Task: estimate the DFT (r2SCAN) result for GaRh<sub>4</sub>Zn<sub>3</sub> in No. 139.
Answer: shortest Rh–Ga bond length 2.58 angstrom and shortest Rh–Zn bond length 2.58 angstrom

Q: What does DFT (r2SCAN) give for D022-scandium trialuminide?
A: The shortest Al–Al bond length is 2.83 angstrom and the shortest Sc–Al bond length is 2.83 angstrom.

Q: What does DFT (r2SCAN) give for LiO<sub>6</sub>Pr<sub>2</sub>Rh in No. 14?
A: The shortest Rh–O bond length is 1.93 angstrom, the shortest Li–O bond length is 2.03 angstrom and the shortest Pr–O bond length is 2.39 angstrom.

Q: What does DFT (r2SCAN) give for CrAu3 in Pm-3m?
A: The shortest Cr–Au bond length is 2.89 angstrom.

Q: What does DFT (r2SCAN) give for AlIr<sub>5</sub>Sc<sub>2</sub>Si<sub>2</sub> in No. 127?
A: The shortest Ir–Si bond length is 2.38 angstrom, the shortest Sc–Si bond length is 2.66 angstrom and the shortest Ir–Al bond length is 2.67 angstrom.

Q: What does DFT (r2SCAN) give for RbNaTeO4 in P63?
A: The shortest Te–O bond length is 1.81 angstrom, the shortest Na–O bond length is 2.17 angstrom and the shortest Rb–O bond length is 2.98 angstrom.

Q: What does DFT (r2SCAN) give for ThMgZn4 in P6/mmm?
A: The shortest Zn–Zn bond length is 2.50 angstrom, the shortest Mg–Zn bond length is 2.90 angstrom and the shortest Th–Zn bond length is 3.22 angstrom.

Q: What does r²SCAN+rVV10 give for Br<sub>2</sub>PaSe in No. 11?
A: The shortest Pa–Br bond length is 2.68 angstrom and the shortest Pa–Se bond length is 2.86 angstrom.

Task: estimate the r²SCAN+U result for GdK<sub>4</sub>Np<sub>3</sub>O<sub>12</sub> in No. 12.
Answer: shortest Np–O bond length 1.98 angstrom, shortest Gd–O bond length 2.28 angstrom and shortest K–O bond length 2.99 angstrom

Q: What does r²SCAN+rVV10 give for ReH<sub>7</sub>C<sub>2</sub>O<sub>5</sub> in No. 2?
A: The shortest H–O bond length is 0.98 angstrom, the shortest H–C bond length is 1.09 angstrom, the shortest C–O bond length is 1.44 angstrom and the shortest Re–O bond length is 1.71 angstrom.

Task: estimate the DFT (r2SCAN) result for Nb<sub>2</sub>W<sub>3</sub> in No. 139.
Answer: shortest W–W bond length 2.73 angstrom and shortest Nb–W bond length 2.78 angstrom

Task: estimate the r²SCAN+rVV10 result for Bi<sub>2</sub>CaZn in No. 139.
Answer: shortest Zn–Bi bond length 2.86 angstrom, shortest Bi–Bi bond length 3.16 angstrom and shortest Ca–Bi bond length 3.33 angstrom

Q: What does DFT (r2SCAN) give for P<sub>2</sub>Re<sub>4</sub>Th in No. 65?
A: The shortest Re–P bond length is 2.40 angstrom and the shortest Th–P bond length is 3.14 angstrom.

Task: estimate the DFT (r2SCAN) result for B<sub>4</sub>OsPu in No. 55.
Answer: shortest B–B bond length 1.74 angstrom, shortest Os–B bond length 2.27 angstrom and shortest Pu–B bond length 2.65 angstrom

Q: What does DFT (r2SCAN) give for Mg3AgAu4 in P4/mmm?
A: The shortest Mg–Au bond length is 2.80 angstrom and the shortest Ag–Au bond length is 2.86 angstrom.

Q: What does r²SCAN+rVV10 give for C<sub>13</sub>H<sub>10</sub>CdCl<sub>2</sub>N<sub>6</sub> in No. 2?
A: The shortest N–H bond length is 1.02 angstrom, the shortest C–H bond length is 1.08 angstrom, the shortest C–N bond length is 1.31 angstrom, the shortest Cd–N bond length is 2.26 angstrom, the shortest H–Cl bond length is 2.28 angstrom and the shortest Cd–Cl bond length is 2.44 angstrom.